Calculations on WO2Cl2 in Pmc2_1, orthorhombic (ε_biax = -3% in the (100) plane, all other strains zero) with rVV10 (remark: without LO-TO splitting) yield an ω_max(Γ) of 1012 cm⁻¹.
With PBEsol, we obtain for MgZn3S3Te in Pmn21 (remark: without LO-TO splitting) an ω_max(Γ) of 346 cm⁻¹.
Calculations on SnGe3S2Se2 in R3m, rhombohedral with PET-OMAD-S (machine-learned potential) yield a lowest ω_opt(Γ) (< 0 if imaginary) of 43.99 cm⁻¹.
Calculations on chalcopyrite CaGeN2 with PBEsol yield a lowest ω_opt(Γ) (< 0 if imaginary) of 146.4 cm⁻¹.